Simulation summary

[HSE06] Ag3RuCa2O6 in C2/m, #12, silver-site cadmium (3-fold site), 1/9 substitution (remark: not the ground state; doubtful: the k-mesh, or the interpolation on it, may be too coarse): calculated largest energy gap near the Fermi level = 0.860 eV, calculated energy gap between occupied and unoccupied states = 0.134 eV
[HSE06+D3(BJ)] VS2N3Cl2 in P-1, P substituting for N (next to 1 S and 1 V), 8.33% P: calculated largest energy gap near the Fermi level = 1.116 eV, calculated energy gap between occupied and unoccupied states = 1.116 eV